Calculations on orthorhombic La3Ni2Ga2 (Pbcm) with DFT-r2SCAN yield a V/N of 22 A^3/atom. Calculations on monoclinic ordered LiTe0.5S1.5 (P21/c) with DFT-r2SCAN yield an elastic stiffness constant C46 of 2.5 GPa. Calculations on orthorhombic ScTaO4 (Pnc2) with DFT-r2SCAN yield an elastic stiffness constant C44 of 82.2 GPa, an elastic stiffness constant C55 of 68.6 GPa and an elastic stiffness constant C66 of 109 GPa. With r²SCAN+rVV10, we obtain for tetragonal CdIn2SiAs4 (I-42m) a m* of holes parallel to the (001) plane of 0.51 m0 and a hole effective mass along c of 0.42 m0.